{"formula": "amorphous Si3N4 surface with 4.3 NH2 nm⁻² and 4.3 NH nm⁻²", "case": "reaction Mo(CO)6 → MoC6O6(NH2)* (in which the surface's Si-N bond parts, with what it took from the surface in brackets) at a full inhibitor layer of benzenethiol (bound by PhSH + NH2* → C6H5S* + NH3; 3.4 per nm²), 1.16 nm² cell", "xc": "r²SCAN+rVV10", "remark": "one patch of a glass that a learned potential made; the slab has a lower form", "TS bond length of the reacting O–Si pair [Å]": 2.23, "TS bond length of the reacting C–N pair [Å]": 1.52, "TS bond length of the reacting Si–N pair [Å]": 1.98}